{"formula": "Mo3Rh", "sg": "Pm-3n", "xc": "HSE03", "electronic DOS in a window of about ±0.2 eV centered on the Fermi energy [states/eV per atom]": 0.979}
{"formula": "PbTi3O7", "sg": "P21/m", "case": "+3% [010] uniaxial strain, lateral dimensions fixed", "xc": "DFT-PBEsol", "strain energy [meV/atom]": 9.474, "σ_uniaxial (tensile > 0) [GPa]": 8.336}
{"formula": "ordered GeTe0.5S1.5", "sg": "C2", "case": "+1% uniaxial strain parallel to [010]", "xc": "AM05", "remark": "doubtful", "direction-averaged hole mass m_h (harmonic mean) [m₀]": 1.445}
{"formula": "CsRb2Ag3As2", "sg": "R-3m", "case": "-1.5% biaxial strain in the (0001) plane", "xc": "DFT-HSE06", "cell length a [Å]": 6.234, "c lattice constant [Å]": 22.25, "ρ [g/cm^3]": 5.170, "average nearest-neighbor distance [Å]": 2.979, "d_min(As–first shell) [Å]": 2.552, "maximum distance from As to its first-shell neighbors [Å]": 2.552}